Calculated properties

Calculations on cerium monosilicide (Pnma) (+0.8% uniaxial deformation along [010]) with DFT (PBEsol) yield a density of states N(E) averaged over approximately EF ± 0.2 eV of 3.219 states/eV per atom, a spin polarisation near the Fermi level of 46.53 %, a maximum atom-resolved spin moment of 0.442 μB, a strain energy per atom of 0.459 meV per atom and a σ (uniaxial, tension positive) of 0.707 GPa.
With MACE-MPA-0 (machine-learned potential), we obtain for YV2Ru3 (P4/mmm) a volume per atom of 15.8 Å³ per atom.
Calculations on Ba3ZrTi2O9 (Pmm2) (P = 3 GPa) with optB88-vdW (remark: doubtful) yield a direction-averaged hole mass mh (harmonic mean) of 1.240 mₑ.
With PET-OMat-S (machine-learned potential), we obtain for Mn3Cu2Mg3 (Immm) an incompressibility of 62 GPa.
With r2SCAN meta-GGA, we obtain for CsK2AsO4 (I-42m) (-1% uniaxial deformation along [110]) a strain energy per atom of 0.099 meV per atom and a σ (uniaxial, tension positive) of -0.150 GPa.
With vdW-DF3-opt2, we obtain for In3TiSn2N2 (P3m1) a density of states N(E) averaged over approximately EF ± 0.2 eV of 0.447 states/eV per atom.
Calculations on ZrTi3Se12 (Cm) (-1% uniaxial strain along [100]) with rev-vdW-DF2 yield a density of states N(E) averaged over approximately EF ± 0.4 eV of 0.241 states/eV per atom, a strain energy per atom of 0.816 meV per atom and a σ (uniaxial, tension positive) of -1.160 GPa.
With r2SCAN meta-GGA, we obtain for PtSiGe (Imma) a volume per atom of 17.0 Å³ per atom.
With HSE06 hybrid DFT, we obtain for Zn2HgSe2Te (Cm) a calculated direct gap Eg,dir of 1.288 eV.
Calculations on Sr4Mg4SnGe3 (Pm) with PET-OMAD-S (machine-learned potential) yield a lowest q = 0 optical phonon frequency ν_opt (minus sign if imaginary) of 72.10 cm⁻¹.
With HSE06 hybrid DFT, we obtain for CuGe2SSe2 (P3m1) a calculated E_gap of 0.00 eV.
Calculations on C12Cl8N4S2 (C2/m) (P = 2 GPa) with vdW-DF-C09 (remark: doubtful: the gap is so narrow that the bands may be crossed or inverted) yield a calculated direct gap Eg,dir of 0.097 eV.
With PET-OMat-S (machine-learned potential), we obtain for CsKZnPb (Ama2) an incompressibility of 10 GPa.
Calculations on Sc2OS2 (P4/nmm) (under biaxial strain of +1.2% in the (001) plane) with DFT (PBEsol) yield a volume per atom of 17.0 Å³ per atom.
With LAK, we obtain for Cs2RbAsF6 (Fm-3m) a formation energy of -2.76 eV atom⁻¹.
Calculations on SrCaFeSnO6 (F-43m) with LDA (VWN) yield a density of states N(E) averaged over approximately EF ± 0.2 eV of 0.457 states/eV per atom, a spin polarisation near the Fermi level of -66.08 % and a maximum atom-resolved spin moment of 2.643 μB.
Calculations on elemental sulfur (P-1) (P = 1.5 GPa) with MS-B86bl yield a calculated direct gap Eg,dir of 2.558 eV.
Calculations on L12 TiPd3 (-3.6% axial strain along [111] at fixed cross-section) with DFT-LDA yield a density of states N(E) averaged over approximately EF ± 0.2 eV of 0.506 states/eV per atom, a mean Fermi speed of 2.297 10⁵ m/s, a strain energy per atom of 25.88 meV per atom and a σ (uniaxial, tension positive) of -17.06 GPa.
With WC, we obtain for Sn3NbN (Pm-3m) a calculated E_gap of 0.00 eV.
Calculations on Ti2Mo5Co (Pmmm) (+3% uniaxial deformation along [100]) with r2SCAN meta-GGA yield a density of states N(E) averaged over approximately EF ± 0.2 eV of 0.711 states/eV per atom, a spin polarisation near the Fermi level of 16.45 %, a maximum atom-resolved spin moment of 1.550 μB, a strain energy per atom of 10.84 meV per atom and a σ (uniaxial, tension positive) of 7.644 GPa.
With rVV10, we obtain for Re2SSeTe2 (P3m1) a formation energy of 0.07 eV atom⁻¹.
Experimentally, Cr (Im-3m) has a = 2.884 Å (bcc, X-ray diffraction) and a density of 7.19 g/cm³ (wrought metal). With r2SCAN meta-GGA, we obtain for elemental chromium (Im-3m) a unit-cell parameter a of 2.820 angstrom, a crystal density of 7.700 g/cm^3, an average distance from each atom to its closest neighbor of 2.442 angstrom, a shortest Cr–X distance (X in the first shell) of 2.442 angstrom and a maximum first-shell Cr–neighbour separation r_max of 2.442 angstrom.
Calculations on MoPt4Ni3 (I4/mmm) (at 6 GPa) with DFT (PBEsol) yield a volume per atom of 13.1 Å³ per atom.
Calculations on BST 50/50 (Pmm2) with SevenNet-l3i5+D3(BJ) (machine-learned potential) yield a volume per atom of 12.5 Å³ per atom.